DFT results

* YIr3B2 (No. 191): r2SCAN meta-GGA interband ε2 (0.5 eV) 55, interband ε2 (0.75 eV) 39, interband ε2 (1 eV) 24, interband ε2 (1.25 eV) 21, interband ε2 (1.5 eV) 19, interband ε2 (2 eV) 19
* SrTiTeO6 (P312): r2SCAN meta-GGA electrons per atom (filled shells, O 2p) 5.0, band centre from the valence band top (filled shells, O 2p) -1.80 eV
* TmPaS4 (No. 10): r2SCAN+rVV10 formation energy -2.00 eV per atom
* SrPt2Sn2 (No. 129): r2SCAN meta-GGA field gradient Vzz (Sr) 1.01 ×10²¹ V/m², field gradient's asymmetry (Sr) 0.00, quadrupole coupling size (Sr) 7.47 MHz, highest NQR line (Sr) 1.25 MHz
* Sr2InRhO6 (No. 225): r2SCAN meta-GGA absorption of a small sphere in water (400 to 700 nm) 7.2 μm²/μm³, absorption of a small sphere in water (700 to 1350 nm) 5.5 μm²/μm³
* TlBa2LaCu2O7 (No. 25): r2SCAN meta-GGA electron mass (along a) 0.61 m_e, electron mass (along c) 0.66 m_e
* Cu3VO4 (No. 121): r2SCAN shifted to the HSE06 gap refractive index at 589 nm (across c) 3.18, refractive index at 589 nm (along c) 3.27
* InCr3Se3 (No. 176): r2SCAN meta-GGA electron effective mass 0.82 electron masses
* ordered GeSe0.5S0.5 (No. 160): r2SCAN+rVV10 mean Bader charge (Ge) 0.73 e, mean Bader charge (Se) -0.64 e, mean Bader charge (S) -0.81 e
* Rb4Ce3US8 (No. 166): r2SCAN+rVV10 mean Bader basin volume (Rb) 28.2 Å³, mean Bader basin volume (Ce) 20.8 Å³, mean Bader basin volume (U) 21.9 Å³, mean Bader basin volume (S) 34.2 Å³
* Mg2Au5Al (Pbam): r2SCAN meta-GGA reflectance (450 nm) 73 %, reflectance (550 nm) 78 %, reflectance (633 nm) 80 %, reflectance (650 nm) 80 %
* MgGa2Bi (P4/mmm): r2SCAN meta-GGA mean Bader basin volume (Mg) 7.7 Å³, mean Bader basin volume (Ga) 23.5 Å³, mean Bader basin volume (Bi) 36.3 Å³